DFT-LDA predicts that Ga3V2Si (Fdd2, no. 43) has a density of states N(E) averaged over approximately EF ± 0.4 eV of 0.725 states/eV per atom.
PBEsol+DMFT predicts that BiFeTi3Sc3Sb (P-6, no. 174) has a theoretical bandgap energy of 0.0 eV.